When the reaction O-H* + Ru(tmm)(CO)3 → O-Ru(CO)3(tmm·H)* (Ru(tmm)(CO)3 = tricarbonyl(trimethylenemethane)ruthenium) at a full inhibitor layer of (tert-butyl)(dimethylamino)dimethylsilane (bound by SiMe2(tBu)(NMe2) + H* → SiC6H15* + C2H7N; 2.1 per nm²) on amorphous SiO2 surface bearing 4.1 OH groups per nm² (1.45 nm² cell, gas at 10 Pa) is calculated with transition-state theory on rev-vdW-DF2//r²SCAN+rVV10 (remark: not checked against measurements; from a constrained structure, not a true saddle; one patch of a glass that a learned potential made; the product can fall back, so it assumes a further step that takes 1 s; the slab has a lower form; with estimated vibrations), the log10(net TOF / s⁻¹) at 150 °C, without competing reactions is -21.5, the log10(net TOF / s⁻¹) at 250 °C, without competing reactions is -20.2 and the log10(net TOF / s⁻¹) at 350 °C, without competing reactions is -19.2.
We ran transition-state theory on HSE06-D3(BJ)//r²SCAN+rVV10 on the reaction O-H* + WCl5 → O-WCl4* + HCl on amorphous HfO2 surface bearing 6.7 OH groups per nm² (1.19 nm² cell, gas at 10 Pa) (remark: r2SCAN+rVV10 missed its lab check on sticking probabilities; a higher saddle may lie on the way; includes a rearrangement of the surface; one patch of a glass that a learned potential made; other bonds change too; the saddle may be that of another motion; with estimated vibrations) and found that its log10(net TOF / s⁻¹) at 150 °C, without competing reactions is 2.4, its log10(net TOF / s⁻¹) at 250 °C, without competing reactions is 4.0, its log10(net TOF / s⁻¹) at 350 °C, without competing reactions is 4.0 and its log10(net TOF / s⁻¹) at 450 °C, without competing reactions is 4.0.
When the reaction Ru(cymene)(chd) → Ru(cymene)* + chd (Ru(cymene)(chd) = (1,3-cyclohexadiene)(p-cymene)ruthenium) on amorphous Al2O3 surface bearing 7.2 OH groups per nm² (1.11 nm² cell, gas at 10 Pa) is calculated with transition-state theory on optB88-vdW//r²SCAN+rVV10 (remark: r2SCAN+rVV10 missed its lab check on sticking probabilities; a lower path may exist; crowded by its periodic images; includes a surface proton's move; one patch of a glass that a learned potential made; other bonds change too; the adsorbed product is no minimum; the products lie above the transition state; the saddle may be that of another motion; the slab has a lower form; with estimated vibrations), the log10(net TOF / s⁻¹) at 150 °C, without competing reactions is -28.3, the log10(net TOF / s⁻¹) at 250 °C, without competing reactions is -21.4, the log10(net TOF / s⁻¹) at 350 °C, without competing reactions is -17.9 and the log10(net TOF / s⁻¹) at 450 °C, without competing reactions is -15.5.
We ran transition-state theory on optB88-vdW//r²SCAN+rVV10 on the reaction AlMe2(OiPr) → AlMe(OiPr)* + Me* (AlMe2(OiPr) = isopropoxodimethylaluminium) at a full inhibitor layer of acetylacetone (enol) (bound by Hacac → C5H7O2* + ½ H2; 2.7 per nm²) on clean (111) surface of copper (1.48 nm² cell, gas at 10 Pa) (remark: not checked against measurements; from a constrained structure, not a true saddle; the inhibitors move aside, over an unknown barrier; the product can fall back, so it assumes a further step that takes 1 s; the top may be a constrained point on the way into the layer; with estimated vibrations) and found that its log10(net TOF / s⁻¹) at 150 °C, without competing reactions is -4.4, its log10(net TOF / s⁻¹) at 250 °C, without competing reactions is -2.9 and its log10(net TOF / s⁻¹) at 350 °C, without competing reactions is -4.4.